* the Σ5 (001) twist grain boundary in bcc W: PBEsol + spin-orbit coupling + Landauer transport (remark: the same calculation in r2SCAN missed its lab check; may not be converged) Sharvin-corrected specific resistance 2.25 fΩ m², mean electron reflection probability 64.7 %, area-normalised Landauer conductance, G/A 0.2878 ×10¹⁵ S/m²
* bcc tantalum (33-2)/(-1 -1 14) grain boundary (Σ3, asymmetric tilt about [1-10]): LAK + Landauer transport (remark: the same calculation in r2SCAN missed its lab check) Sharvin-corrected specific resistance 0.561 fΩ m², average reflection probability R for electrons incident from the (33-2) grain 47.4 %, average reflection probability R for electrons incident from the (-1 -1 14) grain 49.0 %, area-normalised Landauer conductance, G/A 0.8598 ×10¹⁵ S/m²